Formula; Case; Functional; Remark; Defect-induced chemical shift of the carbon 1s binding energy (initial state, one atom, higher-valued of 2 environments at 2.4 Å from the defect centre) [eV]; Initial-state Si 2p BE with the defect minus that without it, for one atom 2.4 Å from the defect center [eV]; Initial-state Si 2p BE with the defect minus that without it, for one atom 2.5 Å from the defect center [eV]; Initial-state N 1s BE with the defect minus that without it, for one atom 2.9 Å from the defect center [eV]; Initial-state Si 2p BE with the defect minus that without it, for one atom 2.9 Å from the defect center [eV]; Initial-state C 1s BE with the defect minus that without it, for one atom 3.2 Å from the defect center [eV]
nitrided SiO2/4H-SiC (polar faces); "interstitial H (charge 0; spin moment 1 μB; 2.1 Å into the 4H-SiC from the interface at the C face (000-1) of 4H-SiC; nearest its centre are H at 0.0 Å, C at 1.1 Å and C at 1.9 Å) in a stack"; PBEsol on HSE06 geometries; "atoms' shifts narrowly missed their lab check; one small model of the interface"; -0.07; -0.17; -0.11; 0.30; 0.00; -0.14